{"formula": "GaIn2Al2N5", "sg": "R-3m, rhombohedral", "xc": "TPSS", "hole mass (harmonic mean over directions) [m_e]": 0.649}
{"formula": "Mg2Na2Si2O7", "sg": "P-31m, trigonal", "xc": "LAK", "remark": "doubtful", "hole mass (harmonic mean over directions) [m_e]": 1.745}
{"formula": "Sn2SiC3", "sg": "Imm2, orthorhombic", "xc": "GLLB-SC", "hole mass (harmonic mean over directions) [m_e]": 0.356}
{"formula": "InGaB3As5", "sg": "Cm", "xc": "r²SCAN+D3(BJ)-ATM", "hole mass (harmonic mean over directions) [m_e]": 0.261, "energy of mixing from InGa4As5 and InB4As5 in the Imm2 structure [meV/atom]": 65.14}
{"formula": "RbPS2", "sg": "Cc, monoclinic", "xc": "rev-vdW-DF2", "remark": "doubtful", "hole mass (harmonic mean over directions) [m_e]": 1.587}
{"formula": "Zn3S2Te", "sg": "I-4m2, tetragonal", "xc": "TASK", "remark": "doubtful", "hole mass (harmonic mean over directions) [m_e]": 0.382}
{"formula": "stannite CdAg2GeSe4", "xc": "r²SCAN", "remark": "doubtful: the gap is so narrow that the bands may be inverted", "hole mass (harmonic mean over directions) [m_e]": 0.140}
{"formula": "PbHfGe2O8", "sg": "Cmm2, orthorhombic", "xc": "LDA", "hole mass (harmonic mean over directions) [m_e]": 1.741}
{"formula": "MgCsAs", "sg": "C2/m, monoclinic", "xc": "LDA", "hole mass (harmonic mean over directions) [m_e]": 0.235}
{"formula": "CdBe4S5", "sg": "I-4m2, tetragonal", "xc": "mBJ", "remark": "doubtful", "hole mass (harmonic mean over directions) [m_e]": 0.881}
{"formula": "ZrCu2SeS2", "sg": "Cm, monoclinic", "xc": "r²SCAN", "remark": "doubtful", "hole mass (harmonic mean over directions) [m_e]": 0.756}
{"formula": "ZnMgSi2Sb3P", "sg": "P1, triclinic", "xc": "PBEsol", "hole mass (harmonic mean over directions) [m_e]": 0.159, "shear modulus (Hill average) [GPa]": 27.25, "Young's modulus (Hill average) [GPa]": 70.49, "highest zone-centre vibration of the computed cell [cm⁻¹]": 429.4, "energy of mixing from MgZnSi2P4 and MgZnSi2Sb4 in the I-4 structure [meV/atom]": 20.37, "Poisson's ratio (Hill average)": 0.293}
{"formula": "Na2KCsS2", "sg": "P4mm, tetragonal", "xc": "mBJ", "hole mass (harmonic mean over directions) [m_e]": 2.140}
{"formula": "MgCdO2", "sg": "I-42d", "xc": "r²SCAN", "hole mass (harmonic mean over directions) [m_e]": 1.029, "shear modulus (Hill average) [GPa]": 32.10, "Young's modulus (Hill average) [GPa]": 88.29, "elastic constant C11 [GPa]": 144.6, "elastic constant C12 [GPa]": 109.3}
{"formula": "Mg4CdS5", "sg": "I-4m2", "xc": "r²SCAN", "remark": "doubtful", "hole mass (harmonic mean over directions) [m_e]": 0.855}
{"formula": "Cs2Ba2AsSb", "sg": "P4mm", "xc": "PBEsol+D3", "remark": "doubtful", "hole mass (harmonic mean over directions) [m_e]": 1.117}